Computed values

When IrCoSi2 (P2_1) is calculated with DFT-PBE (remark: doubtful), the shear modulus (Hill average) is 83.85 GPa, the Young's modulus (Hill average) is 225.1 GPa, the Poisson's ratio (Hill average) is 0.342, the longitudinal speed of sound in a polycrystal is 5.807 km/s, the transverse speed of sound in a polycrystal is 2.845 km/s and the elastic Debye temperature is 412.0 K.
When a two-dimensional (2D) nanosheet of CdI2-type tin diselenide (3-layer stack) is calculated with PBE+D3(BJ), the ionization energy is 5.90 eV.
We ran DFT (LDA) on a (100)-oriented surface of molybdenum diphosphide (C2/m) (3.7 Å slab) and found that its work function is 4.73 eV.
When a (010)-oriented surface of Sn2Sb2Se5 (Cm) (5.9 Å slab) is calculated with DFT-PBE, the ionization energy is 4.79 eV.
When a neutral H interstitial in ScAlN2 (R-3m) (28-atom cell, from the pure elements) is calculated with SevenNet-0 (machine-learned potential), the defect formation energy is 1.62 eV.
When a sheet of MnBi2Se2Te2 (R-3m) (1 layer) is calculated with PW91 (remark: doubtful: it includes the strain energy of another functional's geometry), the energy of formation is -0.27 eV/atom.
When a (001) film of MgMnGe (about 13 Å thick, with Ga for the outermost Mg) is calculated with DFT-PBE, the net moment is 0.75 μB/atom.
When a (010)-oriented surface of Fe3Ni (Cmmm) (3.9 Å slab) is calculated with WC (remark: doubtful: it includes the strain energy of another functional's geometry), the surface energy is 2.59 J/m2.
When α-germanium telluride is calculated with DFT-r2SCAN, the calculated smallest direct gap is 0.472 eV.
When Zr(Ta) in TaNbCo6 (Fm-3m) (substituted fraction x = 1/4) is calculated with r²SCAN+rVV10 (remark: doubtful: it includes the strain energy of another functional's geometry), the substitution energy is 0.34 eV.
We ran PBE+D3 on a (010)-oriented surface of InGaAlAs3 (Cm) (8.3 Å slab) (remark: doubtful: it includes the strain energy of another functional's geometry) and found that its surface energy is 0.75 J/m2.
When Al6N3As2P (P31m) is calculated with PET-OMAD-S (machine-learned potential), the shear modulus (Hill average) is 37.42 GPa, the Young's modulus (Hill average) is 100.5 GPa, the highest zone-centre vibration of the computed cell is 625.4 cm⁻¹, the Poisson's ratio (Hill average) is 0.343, the Vickers hardness (empirical estimate) is 5.650 GPa and the longitudinal speed of sound in a polycrystal is 6.769 km/s.